DFT results

Within DFT (PBEsol), normal spinel Mg2SnO4 is found to have a formation energy from the elements of -2.35 eV/atom. Within DFT (r2SCAN), HgSbP [P3m1] (remark: doubtful: it relaxed to a cell whose proportions differ from the given one's by over 8%) is found to have a formation energy from the elements of 0.13 eV/atom. Within hybrid DFT (HSE06), Sc2SiSe [R-3m] (remark: doubtful: it includes the strain energy of another functional's geometry) is found to have a formation energy from the elements of -1.32 eV/atom. Ti6MoCo5 [Immm] was studied in MACE-MPA-0 (machine-learned potential), where its formation energy from the elements equals -0.36 eV/atom. U4B3C5 [Pmm2] was studied in SevenNet-0 (machine-learned potential), where its formation energy from the elements equals -0.45 eV/atom. AcHO2 [P2_1/m] was studied in DFT (PBEsol), where its formation energy from the elements equals -2.59 eV/atom. Mg2AgInSe4 [I-42m] was studied in DFT (LDA) (remark: doubtful: it includes the strain energy of another functional's geometry), where its formation energy from the elements equals -0.78 eV/atom. Within rev-vdW-DF2, TaVMo2O11 [R3m] is found to have a formation energy from the elements of -2.35 eV/atom. Within DFT (r2SCAN), Ga3PAs2 [Pm] is found to have a formation energy from the elements of -0.47 eV/atom. Y2Ni3 [Cmce] was studied in r²SCAN+rVV10, where its formation energy from the elements equals -0.37 eV/atom. BaSr3La4N4Se4 [P1] was studied in DFT (PBEsol), where its formation energy from the elements equals -1.60 eV/atom. Rh3Ni2Pt2 [Cmcm] was studied in DFT (r2SCAN) (remark: doubtful), where its formation energy from the elements equals -0.04 eV/atom. Ca5MgSe6 [P-62m] was studied in hybrid DFT (HSE06), where its formation energy from the elements equals -1.95 eV/atom. Within DFT (r2SCAN), Sc2In3AlN6 [P31m] is found to have a formation energy from the elements of -0.95 eV/atom. Nb2WSe2S4 [Cm] was studied in HSE06+D3(BJ) (remark: doubtful: it includes the strain energy of another functional's geometry), where its formation energy from the elements equals -0.94 eV/atom. Pb5Se4Te [I4/mmm] was studied in DFT (PBEsol), where its formation energy from the elements equals -0.49 eV/atom. In2Ga2S5Se [C2] was studied in hybrid DFT (HSE06), where its formation energy from the elements equals -0.58 eV/atom. Within SevenNet-l3i5 (machine-learned potential), BiIn2Sb3Te9 [Cm] (remark: doubtful: it includes the strain energy of another functional's geometry) is found to have a formation energy from the elements of -0.20 eV/atom. GaScAlN2P [Cm] was studied in PET-OMAD-S (machine-learned potential), where its formation energy from the elements equals -0.86 eV/atom. HfZr3Co4Ni4Zn4 [P-43m] was studied in DFT (r2SCAN), where its formation energy from the elements equals -0.27 eV/atom. Within MACE-MPA-0 (machine-learned potential), Mn3RuIn4Sn4 [P4] is found to have a formation energy from the elements of -0.02 eV/atom. Within DFT (LDA), InSnBi [P3m1] (remark: doubtful: it includes the strain energy of another functional's geometry) is found to have a formation energy from the elements of 0.06 eV/atom. CsLaTe2 [R-3m] was studied in PET-OMat-S+D3(BJ) (machine-learned potential), where its formation energy from the elements equals -1.48 eV/atom. Within DFT (LDA), BaNb2O6 [C2/m] (remark: doubtful: it includes the strain energy of another functional's geometry) is found to have a formation energy from the elements of -3.07 eV/atom. Within DFT (r2SCAN), NaSrAs [F-43m] is found to have a formation energy from the elements of -1.05 eV/atom. Within DFT (LDA), CdHg4Se3STe [C222_1] (remark: doubtful: it includes the strain energy of another functional's geometry) is found to have a formation energy from the elements of -0.27 eV/atom. Ir5Co9 [P3m1] was studied in hybrid DFT (HSE06) (remark: doubtful), where its formation energy from the elements equals -0.12 eV/atom. Ca2CoNiO2 [I-42m] was studied in DFT (r2SCAN) (remark: doubtful: it includes the strain energy of another functional's geometry), where its formation energy from the elements equals -1.49 eV/atom. Hf6Ti6Al3In [Fmm2] was studied in MS-PBEl (remark: doubtful: it includes the strain energy of another functional's geometry), where its formation energy from the elements equals -0.19 eV/atom. Pb4SnSe4Te [Cm] was studied in DFT (LDA) (remark: doubtful: it includes the strain energy of another functional's geometry), where its formation energy from the elements equals -0.52 eV/atom. Within hybrid DFT (HSE06), Fe2P2O7 [C2/m] (remark: doubtful: it includes the strain energy of another functional's geometry) is found to have a formation energy from the elements of -2.09 eV/atom. Ag4PtCu3 [C2/m] was studied in vdW-DF2 (remark: doubtful: it includes the strain energy of another functional's geometry), where its formation energy from the elements equals 0.18 eV/atom.